DFT results

HSE06 predicts that tetragonal FeMoSrP$_{2}$ (I$\bar{4}$m2, no. 119) has a computed VBM–CBM gap of 0.00 eV.

BEEF-vdW gives tetragonal InRuZrSc (P4mm, no. 99) a mean atomic volume of 19.9 Å^3/atom.

PBEsol gives tetragonal Al$_{5}$PdLa (P4/mmm, no. 123) a bulk modulus B of 86 GPa.

CHGNet 0.3.0 (machine-learned potential) gives orthorhombic Al$_{6}$W$_{2}$Ti (C222, no. 21) (at 6 GPa) a mean atomic volume of 14.9 Å^3/atom.

r2SCAN predicts that triclinic barium monogermanide (BaGe) (P$\bar{1}$, no. 2) has a density of 5.585 g/cm^3, a mean NN distance of 2.992 angstrom, a lattice parameter a of 6.109 angstrom, a cell parameter along the b axis of 6.776 angstrom, a lattice constant c of 6.787 angstrom and an average Ge-site bond length (2 nearest neighbors) of 2.639 angstrom.

r2SCAN predicts that rhombohedral MgLiSeH (R$\bar{3}$m, no. 166) has a mean atomic volume of 18.3 Å^3/atom.

WC predicts that monoclinic AuFeSb$_{4}$ (P2/m, no. 10) (-1.5% biaxial strain in the (001) plane) has a mean atomic volume of 22.4 Å^3/atom.

PBEsol gives CdHg3Te4 (Pmn21) (-1.5% biaxial strain in the (001) plane) (remark: doubtful: the gap is so narrow that the bands may be crossed or inverted) a computed E$_{g}$ (direct) of 0.037 eV.

BLYP gives Co2AlSn2 (P-3m1) (-1% biaxial strain in the (10-10) plane) a mean density of states in a window of roughly ±0.2 eV centred on E$_{F}$ of 0.473 states/eV per atom, a strain energy of 1.658 meV per atom and a ⟨σ$_{∥}$⟩ (tension positive) of -1.500 GPa.

PET-OMat-S+D3(BJ) (machine-learned potential) predicts that Cu2 Mg1 Si1 Te4 (I-42m, #121) (remark: without LO-TO splitting) has a top zone-centre optical mode of 365 cm^-1.

PBEsol gives orthorhombic Bi$_{2}$ZnMgBa (Cmc2$_{1}$, no. 36) a ΔH$_{f}$ of -0.47 eV/atom.

PBEsol predicts that monoclinic In$_{5}$Pt$_{2}$Nb$_{4}$ (P2/m, no. 10) has a ΔH$_{f}$ of -0.22 eV/atom.

r2SCAN gives hexagonal AlCu$_{3}$ (P6$_{3}$/mmc, no. 194) (-0.75% biaxial strain in the (10-10) plane) a lattice constant c of 4.156 angstrom, a density of 7.538 g/cm^3, a mean NN distance of 2.550 angstrom, a shortest Cu–X distance (X in the first shell) of 2.544 angstrom, a d$_{max}$ from Cu to its first coordination shell of 2.609 angstrom and a strain component in the direction normal to (10$\bar{1}$0) of 0.840 %.

PBEsol gives GaBN2 (P3m1) a C$_{13}$ of 108.3 GPa, a C$_{33}$ of 688.4 GPa, a C$_{44}$ of 127.3 GPa, a Hill-averaged Poisson ratio of 0.263, a theoretical Vickers hardness (H$_{v}$, empirical model) of 20.86 GPa and a polycrystalline longitudinal sound velocity of 9.034 km/s.

MACE-MPA-0 (machine-learned potential) predicts that cubic Ir$_{12}$FeMn$_{3}$ (Im$\bar{3}$m, no. 229) has a ΔH$_{f}$ of -0.15 eV/atom.

rVV10 predicts that C10H8Br2F2Sb2Pt (P-1) (-1% biaxial strain in the (100) plane) has a computed E$_{g}$ (direct) of 0.289 eV.

r2SCAN predicts that orthorhombic CuPbSrO$_{2}$F$_{2}$ (Cmcm, no. 63) has a bulk modulus B of 102 GPa.

SCAN predicts that tetragonal PtCr (P4/mmm, no. 123) has a magnetic moment of 0.00 μB/atom.

r2SCAN+rVV10 gives trigonal VMoW$_{2}$Te$_{8}$ (P3m1, no. 156) (-0.75% biaxial strain in the (0001) plane) a strain component in the direction normal to (0001) of 0.397 %.

rVV10 gives Sb1 Si1 Te2 Ti2 (P-4m2, #115) a mean atomic volume of 21.5 Å^3/atom.

OFR2 gives tetragonal Pd$_{3}$Fe (P4/mmm, no. 123) a mean density of states in a window of roughly ±0.4 eV centred on E$_{F}$ of 0.961 states/eV per atom and a max. atomic spin moment m$_{s}$ of 3.352 μB. As measured, Pd3Fe (Cu3Au type, Pm-3m) has an ordered moment of 2.7 μB (for Fe).

PBEsol gives trigonal Cd$_{4}$Hg$_{2}$S$_{3}$Se$_{3}$ (P3m1, no. 156) (-0.8% biaxial strain in the (0001) plane) a mean atomic volume of 26.5 Å^3/atom.

HSE06 gives orthorhombic HgMg$_{5}$STe$_{5}$ (Pmm2, no. 25) (on the lattice of Cd5HgSTe5) a conduction-band effective mass of 0.18 m_0.

HSE06 gives monoclinic Zn$_{3}$LiKO$_{4}$ (Cm, no. 8) (+0.5% biaxial strain in the (001) plane) a computed E$_{g}$ (direct) of 3.330 eV.